{"formula": "Hf3Rh6Zn2Ga", "sg": "Immm", "xc": "r2SCAN", "remark": "without LO-TO splitting", "highest phonon wavenumber at q = 0 (without LO–TO splitting) [1/cm]": 204}